{"formula": "amorphous InGaZnO4", "case": "Ga atom (with a share of the trapped electrons; neighbours O at 1.84, 1.84 and 1.94 Å; nearest metal Ga at 2.60 Å; 2.92 Å from the defect) at an O vacancy holding one H (charge -1; as H on metal; the missing O was bonded to 1 In, 1 Ga and 1 Zn; nearest metals Zn at 2.0 Å, In at 2.1 Å, Ga at 2.2 Å, Ga at 2.6 Å and Ga at 2.9 Å)", "xc": "r2SCAN", "remark": "not checked against measurements; a learned potential made the glass; it may ionize in a larger cell; metals trap two of the electrons, and in HSE06 such forms are almost never as stable as charge +1; without the cell's charged background, about 0.2 eV higher per unit of positive charge; with the core hole its sign may differ", "Ga 1s binding energy shift in the initial-state approximation, relative to the Ga mean in the pristine film [eV]": -0.23, "Ga 1s binding energy shift without final-state effects, relative to the same atom in the absence of the defect [eV]": -0.09}